First-principles data

Crystal; Space group; System; Theory; Remark; Result
HfZrO4; Pc; La on Zr's site next to Sc on Hf's site, polar orthorhombic phase, Hf and Zr in alternate (001) planes, charge -1, spin 1/2, about C1 symmetry, nucleus: O with 1 O at 2.09 Å, 1 Sc at 2.09 Å, 1 Zr at 2.09 Å and 1 La at 2.31 Å, with the most spin; PBEsol on HSE06 geometries; this charge is never the stable one; "isotropic part of the ¹⁷O hyperfine tensor -40.5 MHz; axial component of the ¹⁷O hyperfine tensor, (A∥ − A_iso)/2 -72.2 MHz; ¹⁷O quadrupolar coupling constant C_Q -7.15 MHz; Voronoi spin population of the atom 0.456 electrons"
a-In–Ga–Zn–O with cation ratio In:Ga:Zn = 1:3:2; -; "O atom (bonded to 2 Ga and 1 Zn; 3.08 Å from the defect) at an O vacancy (charge 0; the missing O was bonded to 2 Ga and 1 Zn; nearest metals Ga at 1.7 Å, Ga at 1.7 Å, Zn at 2.8 Å, Ga at 3.2 Å and Ga at 3.3 Å)"; r2SCAN; "not checked against measurements; a learned potential made the glass; with the core hole its sign may differ"; "initial-state O 1s core-level shift (CLS) from the mean O binding energy in the defect-free film 0.49 eV; ΔE_B(O 1s, initial state) with respect to the same site in the defect-free cell 0.21 eV"
underdense amorphous InGaZnO₄ of density 5.24 g/cm³; -; "Zn atom (with a share of the trapped electrons; neighbours O at 1.94, 1.97 and 2.12 Å; nearest metal Ga at 2.47 Å; 1.73 Å from the defect) at an O vacancy holding one H (charge -1; as H on metal; the missing O was bonded to 1 In, 1 Ga and 1 Zn; nearest metals Ga at 1.5 Å, Zn at 1.7 Å, In at 2.3 Å, Zn at 3.0 Å and Zn at 3.3 Å)"; HSE06 on r2SCAN geometries; "such values missed their lab check; a learned potential made the glass; it may ionize in a larger cell; metals trap two of the electrons, and in HSE06 such forms are almost never as stable as charge +1"; "⁶⁷Zn quadrupole coupling C_Q (eQV_zz/h) -19.9 MHz; quadrupolar asymmetry 0.74"
H impurity at the Σ5 (310)[001] symmetric tilt grain boundary in face-centered cubic Al; -; solute at its minimum-energy site, area per solute 1.01 nm²; r2SCAN; -; "shortest H-Al distance from the solute 1.79 Å; V_Vor(H solute) 12.7 Å³"